First-principles data

Task: estimate the RPBE on rescaled r2SCAN geometries result for a suspended 1.27 nm diameter [100]-oriented nanowire of Al in Fm-3m (32 atoms/cell) (remark: this method missed its lab check on elements' work functions).
Answer: work function 4.16 eV

Q: What does r²SCAN give for a free-standing 0.79 nm diameter [100] nanowire of Nb in Im-3m (9 atoms per repeat) (remark: this method missed its lab check on elements' work functions; magnetic here, unlike the bulk, perhaps spuriously)?
A: The work function is 3.78 eV.

Q: What does r2SCAN+rVV10 give for pseudomorphic Re on bare TiC(100) (3 monolayers)?
A: The work function is 4.46 eV, the shortest distance from the first layer to substrate C is 1.99 Å, the Bader charge per atom of the first layer is 0.05 e, the magnitude of the top layer's Hirshfeld spin moment per atom is 0.00 μB and the top layer's d-band centre relative to the Fermi level is -0.83 eV.

Task: estimate the PBEsol on rescaled r2SCAN geometries result for a freestanding 1.86 nm thick membrane with (111) surface orientation, made of Cu in Fm-3m (thickness of 9 atomic planes) (remark: this method missed its lab check on elements' work functions).
Answer: work function 4.93 eV

Q: What does rev-vdW-DF2 give for AlCl/RhAl(110), Al/Rh-terminated surface (cell cross-section 1.01 nm^2) (remark: the surface itself rearranges)?
A: The work function (9.9 per nm²) is 4.79 eV, the mean Bader charge per adsorbate (9.9 per nm²) is 0.86 e, the work function (10.9 per nm²) is 4.71 eV and the mean Bader charge per adsorbate (10.9 per nm²) is 0.85 e.

Q: What does rev-vdW-DF2 give for a cod adlayer on Pt(111) (1.69 nm² cell, cod: 1,5-cyclooctadiene) (remark: lies above a mixture of thinner and denser layers in rev-vdW-DF2)?
A: The work function (2.4 per nm²) is 4.41 eV and the mean Bader charge per adsorbate (2.4 per nm²) is 0.02 e.

Q: What does PBEsol on rescaled r2SCAN geometries give for a suspended 1.84 nm diameter [100]-oriented nanowire of AlRu in Pm-3m (Al₃₀Ru₃₀ per period, 60 atoms in total) (remark: this method missed its lab check on elements' work functions)?
A: The work function is 4.38 eV.

Q: What does r²SCAN give for a free-standing 0.8 nm thick (0001) film of MoP in P-6m2 (5 atomic layers, both faces Mo-terminated, with 5.5 F atoms/nm² adsorbed in an ordered layer on the top face) (remark: this method missed its lab check on elements' work functions)?
A: The work function (mean of the top and bottom faces) is 4.40 eV.